| formula | space group | method | remark | formation energy referenced to the Pmm2 phases of WMoO6 and WCrO6 [meV atom⁻¹] |
|---|---|---|---|---|
| W2CrMoO12 | Amm2, no. 38 | DFT (PBEsol) | doubtful: the cell and its end members may not have kept one structure | 10.12 |